We ran DFT (r2SCAN) on hexagonal Zr3Ti2Ge3 in P63/mcm, No. 193 (face: (1 0 0)) and found that its surface energy of the lowest termination of (100) is 1.82 J/m².
We ran DFT (r2SCAN) on 6H-perovskite Ba3ZnIr2O9 (face: (1 0 0)) and found that its surface energy of the lowest termination of (100) is 0.63 J/m² and its work function of the lowest termination of (100) is 3.57 eV.
We ran DFT (r2SCAN) on hexagonal CaCu5 in P6/mmm, No. 191 (face: (1 0 0)) and found that its surface energy of the lowest termination of (100) is 0.94 J/m².
When hexagonal BaPd3Cu2 in P6/mmm, No. 191 (face: (1 0 0)) is calculated with r2SCAN+rVV10, the surface energy of the lowest termination of (100) is 1.07 J/m² and the work function of the lowest termination of (100) is 2.97 eV.